Simulation summary

bare (0001)-oriented β-Si3N4 surface, Cl atom (bonded to Si of the surface) of the adsorbed product of the step HfCl4 → HfCl3* + Cl*, coverage 0.67 per nm²
functional: r²SCAN+rVV10
remark: the surface is metastable, as it has a lower form; the product may have lower forms
bond length Cl-Si (to the surface): 2.06 Å
height above the adsorbate-free surface's top heavy atom: 1.5 Å

Ir(111)-(2×2)-O (θ = 1/4, fcc sites), Cl atom (in Cl3Si; bonded to Si; one of 2 alike) of reacted SiCl4 (split into Cl3Si (on Ir and O) and Cl (on Ir)), coverage 0.98 per nm²
functional: r²SCAN+rVV10
remark: other products may be lower
bond length Cl-Si: 2.03 Å
height above the adsorbate-free surface's top heavy atom: 2.4 Å

bare CoSi2(111), ending in a Si-Co-Si trilayer, Cl atom (bonded to Si of the surface) of reacted MoCl5 (split into Cl3Mo (on Co and Si), Cl (on Co and Si) and Cl (on Si)), coverage 0.91 per nm²
functional: r²SCAN+rVV10
remark: other products may be lower
bond length Cl-Si (to the surface): 2.08 Å
height above the adsorbate-free surface's top heavy atom: 1.9 Å

c-Si, interstitial chlorine complexed with a substitutional antimony atom, charge 0, C1 symmetry
functional: RPBE at r²SCAN's lattice
remark: may depend on the cell's size and k-points
bond length Cl-Si (at the defect): 2.110 Å